DFT results

| formula | space group | measured | theory | result |
|---|---|---|---|---|
| Sr3ScMoO6 | R-3c | - | DFT-r2SCAN | theoretical density 5.35 g/cm3; energy above the lowest-energy combination of other phases 60 meV/atom; atomisation energy per atom 5.88 eV atom⁻¹ |
| rhombohedral SnV7B8O24 | #148 | - | r2SCAN+U | theoretical density 4.27 g/cm3; energy above the lowest-energy combination of other phases 11 meV/atom; N(E_F) 0.22 per eV per atom |
| tetragonal HfSc3H8 | #139 | - | DFT-r2SCAN | theoretical density 5.02 g/cm3; energy above the lowest-energy combination of other phases 0 meV/atom; atomisation energy per atom 3.81 eV atom⁻¹; N(E_F) 0.20 per eV per atom |
| orthorhombic BiAlMo2Nb4 | #47 | - | DFT-r2SCAN | theoretical density 9.43 g/cm3; energy above the lowest-energy combination of other phases 106 meV/atom; atomisation energy per atom 5.45 eV atom⁻¹; N(E_F) 0.40 per eV per atom |
| monoclinic W3Al2N6 | #8 | - | DFT-r2SCAN | theoretical density 10.67 g/cm3; atomisation energy per atom 6.39 eV atom⁻¹ |
| tetragonal MnZn3PrN4 | #111 | - | DFT-r2SCAN | theoretical density 5.87 g/cm3; energy above the lowest-energy combination of other phases 189 meV/atom; N(E_F) 0.45 per eV per atom |
| rocksalt ThC | - | density 10.6 g/cm³ (cubic, 298 K) | DFT-PBEsol | theoretical density 10.92 g/cm3; energy above the lowest-energy combination of other phases 29 meV/atom; N(E_F) 0.55 per eV per atom |
| orthorhombic Mo2Nb2BaK3O12 | #43 | - | DFT-r2SCAN | theoretical density 5.38 g/cm3; energy above the lowest-energy combination of other phases 10 meV/atom; atomisation energy per atom 5.75 eV atom⁻¹; N(E_F) 0.06 per eV per atom |
| tetragonal Co2FeSc3 | #123 | - | DFT-r2SCAN | theoretical density 5.30 g/cm3; energy above the lowest-energy combination of other phases 82 meV/atom; N(E_F) 0.60 per eV per atom |
| VNi3P3 | C2/m | - | r2SCAN+rVV10 | theoretical density 6.17 g/cm3; energy above the lowest-energy combination of other phases 118 meV/atom; atomisation energy per atom 4.86 eV atom⁻¹; N(E_F) 0.50 per eV per atom |
| Sn3O5 | Immm | - | r2SCAN+rVV10 | theoretical density 7.38 g/cm3; energy above the lowest-energy combination of other phases 257 meV/atom; atomisation energy per atom 4.65 eV atom⁻¹ |
| monoclinic WMnSiS6 | #7 | - | r2SCAN+rVV10 | theoretical density 3.68 g/cm3; energy above the lowest-energy combination of other phases 38 meV/atom; atomisation energy per atom 4.69 eV atom⁻¹ |
| InBi2 | C2/m | - | r2SCAN+rVV10 | theoretical density 9.36 g/cm3; energy above the lowest-energy combination of other phases 71 meV/atom; atomisation energy per atom 2.54 eV atom⁻¹; N(E_F) 0.47 per eV per atom |
| K2O | P63/mmc | K2O (Fm-3m): cohesive energy 2.7338 eV per atom (0 K); K2O (cubic, Fm-3m): density 2.32 g/cm³ (298 K) | DFT-r2SCAN | theoretical density 2.70 g/cm3; energy above the lowest-energy combination of other phases 113 meV/atom; atomisation energy per atom 2.57 eV atom⁻¹ |
| rhombohedral Hf2PNS | #166 | - | r2SCAN+rVV10 | theoretical density 8.24 g/cm3; energy above the lowest-energy combination of other phases 58 meV/atom; atomisation energy per atom 6.66 eV atom⁻¹; N(E_F) 0.06 per eV per atom |
| tetragonal Al3LaTe6 | #97 | - | r2SCAN+rVV10 | theoretical density 4.96 g/cm3; atomisation energy per atom 3.90 eV atom⁻¹ |